Computed values

PET-OMat-S (machine-learned potential) gives a Sb_S center in LiAgAl2S4 (space group No. 82) (substitution level 1/16) a substitution energy of 3.1 eV.
MACE-MPA-0 (machine-learned potential) gives a S_O center in KZn2BO3Br2 (space group No. 155) (substitution level 1/12) a substitution energy of 3.1 eV.
r²SCAN+D3(BJ) predicts that Se substituting for S in BaMgS2O8 (space group R-3) (1 in 8) has a substitution energy of 3.7 eV.
vdW-DF2 predicts that a Ge_Ga center (next to 3 As and 1 P) in Ga2AlPAs2 (space group No. 5) (substitution level 1/12) (remark: doubtful: it includes the strain energy of another functional's geometry) has a substitution energy of 1.3 eV.